DFT results

When Zr3IrCu2Al3 in P-62m is calculated with r²SCAN, the iridium electric field gradient (Vzz) is -13.5 ×10²¹ V/m² and the asymmetry parameter of the electric field gradient at Ir is 0.00.
When EuPtSb in Pnma is calculated with r²SCAN, the europium electric field gradient (Vzz) is -2.83 ×10²¹ V/m², the asymmetry parameter of the electric field gradient at Eu is 0.42, the absolute value of the nuclear quadrupole coupling constant of europium is 61.7 MHz, the Eu NQR frequency ν_NQR (highest line) is 17.9 MHz, the platinum electric field gradient (Vzz) is 9.66 ×10²¹ V/m² and the asymmetry parameter of the electric field gradient at Pt is 0.39.
We ran r²SCAN on DyAuSn in P63mc and found that its gold electric field gradient (Vzz) is 3.38 ×10²¹ V/m², its asymmetry parameter of the electric field gradient at Au is 0.00, its absolute value of the nuclear quadrupole coupling constant of gold is 44.7 MHz and its Au NQR frequency ν_NQR (highest line) is 22.4 MHz.
We ran r²SCAN on CaPdPtAl5 in Imm2 and found that its platinum electric field gradient (Vzz) is 5.25 ×10²¹ V/m² and its asymmetry parameter of the electric field gradient at Pt is 0.63.
When HfTi2AuN in P4/mmm is calculated with r²SCAN, the hafnium electric field gradient (Vzz) is -21.6 ×10²¹ V/m², the absolute value of the nuclear quadrupole coupling constant of hafnium is 1763 MHz and the Hf NQR frequency ν_NQR (highest line) is 378 MHz.
We ran r2SCAN+rVV10 on RbLaHgCl6 in P-31c and found that its mercury electric field gradient (Vzz) is -1.59 ×10²¹ V/m², its asymmetry parameter of the electric field gradient at Hg is 0.00, its absolute value of the nuclear quadrupole coupling constant of mercury is 14.9 MHz and its Hg NQR frequency ν_NQR (highest line) is 7.45 MHz.
We ran r²SCAN on Sr3Ir2Ge3 in Cmcm and found that its iridium electric field gradient (Vzz) is 15.1 ×10²¹ V/m², its asymmetry parameter of the electric field gradient at Ir is 0.06, its absolute value of the nuclear quadrupole coupling constant of iridium is 299 MHz and its Ir NQR frequency ν_NQR (highest line) is 149 MHz.
We ran r²SCAN on Sr5Pt2 in C2/c and found that its platinum electric field gradient (Vzz) is 8.96 ×10²¹ V/m² and its asymmetry parameter of the electric field gradient at Pt is 0.92.
When CsTlIrF6 in P312 is calculated with r²SCAN, the iridium electric field gradient (Vzz) is 44.8 ×10²¹ V/m², the asymmetry parameter of the electric field gradient at Ir is 0.00, the absolute value of the nuclear quadrupole coupling constant of iridium is 884 MHz, the Ir NQR frequency ν_NQR (highest line) is 442 MHz and the asymmetry parameter of the electric field gradient at F is 0.25.
When Zr3IrPt2Al3 in P-62m is calculated with r²SCAN, the iridium electric field gradient (Vzz) is -13.6 ×10²¹ V/m² and the asymmetry parameter of the electric field gradient at Ir is 0.00.
When Sc2IrCuIn4 in Amm2 is calculated with r²SCAN, the iridium electric field gradient (Vzz) is 12.5 ×10²¹ V/m², the asymmetry parameter of the electric field gradient at Ir is 0.44, the absolute value of the nuclear quadrupole coupling constant of iridium is 247 MHz and the Ir NQR frequency ν_NQR (highest line) is 127 MHz.
We ran r²SCAN on BaSr3Ga in C2/m and found that its barium electric field gradient (Vzz) is 6.49 ×10²¹ V/m², its asymmetry parameter of the electric field gradient at Ba is 0.80, its absolute value of the nuclear quadrupole coupling constant of barium is 37.0 MHz, its Ba NQR frequency ν_NQR (highest line) is 20.4 MHz, its gallium electric field gradient (Vzz) is -6.47 ×10²¹ V/m² and its asymmetry parameter of the electric field gradient at Ga is 0.35.
When Sr2Pt2Au in Immm is calculated with r²SCAN, the gold electric field gradient (Vzz) is 31.9 ×10²¹ V/m², the asymmetry parameter of the electric field gradient at Au is 0.81, the absolute value of the nuclear quadrupole coupling constant of gold is 422 MHz and the Au NQR frequency ν_NQR (highest line) is 232 MHz.
We ran r2SCAN+rVV10 on Au2InBi2 in P63/mmc and found that its gold electric field gradient (Vzz) is -7.80 ×10²¹ V/m², its asymmetry parameter of the electric field gradient at Au is 0.00, its absolute value of the nuclear quadrupole coupling constant of gold is 103 MHz and its Au NQR frequency ν_NQR (highest line) is 51.6 MHz.
We ran r²SCAN on CrAuAl2 in P4/mmm and found that its gold electric field gradient (Vzz) is 16.2 ×10²¹ V/m² and its asymmetry parameter of the electric field gradient at Au is 0.11.
When La2NiIr2 in Immm is calculated with r²SCAN, the iridium electric field gradient (Vzz) is 33.8 ×10²¹ V/m², the asymmetry parameter of the electric field gradient at Ir is 0.80, the absolute value of the nuclear quadrupole coupling constant of iridium is 668 MHz and the Ir NQR frequency ν_NQR (highest line) is 368 MHz.